Computed values

crystal; symmetry; case; theory; remark; B 1s XPS chemical shift vs. B on the Al site (q = 0) [eV]
wurtzite AlN; P63mc, #186; pair made of substitutional B on the Al site and substitutional S on the N site (B(Al)–S(N)), charge -1, atom: B with 3 N at 1.68 to 1.69 Å and 2 Al at 2.19 to 2.20 Å, part of the defect; PBEsol ΔSCF on r2SCAN geometries; such values missed their lab check, which had only other elements; -2.93